DFT results

orthorhombic Hg5 S2 Se2 Te1 (space group Imm2, No. 44) | PBEsol | average volume per atom 28.5 Å³ per atom